First-principles data

According to r2SCAN+D3(BJ), Hf2ZrS3Se3 (P3m1) ((0001) in-plane biaxial strain of -1.5%) has a relative change in the (0001) interplanar spacing of 0.614 %.